fluorine-functionalized amorphous SiO₂ at a coverage of 4.1 F/nm², inhibitor layer of aniline (bound by aniline + F* → C6H6N* + HF), 1.45 nm² supercell by rev-vdW-DF2//r2SCAN+rVV10 (remark: r2SCAN+rVV10 missed its lab check on layers' densities and losses; one patch of a glass that a learned potential made; the slab has a lower form; this layer may not form) → reaction energy per added molecule from 0 to 0.7 per nm² 0.58 eV, reaction energy per added molecule from 0.7 to 1.4 per nm² 0.31 eV, reaction energy per added molecule from 1.4 to 2.1 per nm² 0.49 eV, reaction energy per added molecule from 2.1 to 2.8 per nm² 0.53 eV
amorphous HfO2 with 6.7 OH per nm², inhibitor layer of acetylacetone (enol) (bound by Hacac + OH* → C5H7O2* + H2O), 1.19 nm² cell by optB88-vdW//r2SCAN+rVV10 (remark: r2SCAN+rVV10 missed its lab check on layers' densities and losses; one patch of a glass that a learned potential made) → reaction energy per added molecule from 0 to 0.8 per nm² -0.74 eV, reaction energy per added molecule from 0.8 to 1.7 per nm² -0.68 eV, reaction energy per added molecule from 1.7 to 2.5 per nm² -0.71 eV, reaction energy per added molecule from 2.5 to 3.3 per nm² -0.42 eV, reaction energy per added molecule from 3.3 to 4.2 per nm² 0.46 eV
bare Mo(110), inhibitor layer of pentanenitrile (bound by BuCN → C5H8N* + ½ H2), 1.54 nm² cell by optB88-vdW//r2SCAN+rVV10 (remark: r2SCAN+rVV10 missed its lab check on layers' densities and losses) → reaction energy per added molecule from 0 to 0.7 per nm² -3.14 eV, reaction energy per added molecule from 0.7 to 1.3 per nm² -3.15 eV, reaction energy per added molecule from 1.3 to 2 per nm² -2.61 eV, reaction energy per added molecule from 2 to 2.6 per nm² -1.75 eV, reaction energy per added molecule from 2.6 to 3.3 per nm² -0.08 eV
clean copper (111) surface, inhibitor layer of 3-hexyne (bound by hexyne → C6H9* + ½ H2), 1.48 nm² supercell by r2SCAN+rVV10 (remark: this method missed its lab check on layers' densities and losses) → reaction energy per added molecule from 0 to 0.7 per nm² -0.95 eV, reaction energy per added molecule from 0.7 to 1.3 per nm² -0.86 eV, reaction energy per added molecule from 1.3 to 2 per nm² -0.86 eV, reaction energy per added molecule from 2 to 2.7 per nm² -0.57 eV, reaction energy per added molecule from 2.7 to 3.4 per nm² 0.09 eV
clean ruthenium (0001) surface, inhibitor layer of 1-hexyne (bound by BuCCH → C6H9* + ½ H2), 1.57 nm² supercell by r2SCAN+rVV10 (remark: this method missed its lab check on layers' densities and losses) → reaction energy per added molecule from 0 to 0.6 per nm² -3.19 eV, reaction energy per added molecule from 0.6 to 1.3 per nm² -3.17 eV, reaction energy per added molecule from 1.3 to 1.9 per nm² -3.15 eV, reaction energy per added molecule from 1.9 to 2.5 per nm² -3.02 eV, reaction energy per added molecule from 2.5 to 3.8 per nm² -2.45 eV, reaction energy per added molecule from 3.8 to 4.4 per nm² -2.67 eV
amorphous Al2O3 with 7.2 OH per nm², inhibitor layer of (diethylamino)trimethylsilane (bound by SiMe3(NEt2) + H* → SiC3H9* + C4H11N), 1.11 nm² cell by r2SCAN+rVV10 (remark: this method missed its lab check on layers' densities and losses; one patch of a glass that a learned potential made; the slab has a lower form; this layer may not form) → reaction energy per added molecule from 0 to 0.9 per nm² -1.15 eV, reaction energy per added molecule from 0.9 to 1.8 per nm² -1.18 eV, reaction energy per added molecule from 1.8 to 2.7 per nm² -1.02 eV, reaction energy per added molecule from 2.7 to 3.6 per nm² -0.37 eV
bare W(110) substrate, ordered monolayer of the amine C12H27N (R-NH2 → RNH2*, R = dodecyl) by optB88-vdW on rev-vdW-DF2 geometries (remark: not checked against measurements; a small difference, which magnifies errors) → reaction energy ΔE_r per molecule inserted into the monolayer (from 3.54 to 4.04 molecules/nm², negative if downhill) -2.0 eV, reaction energy ΔE_r per molecule inserted into the monolayer (from 4.04 to 4.72 molecules/nm², negative if downhill) -2.3 eV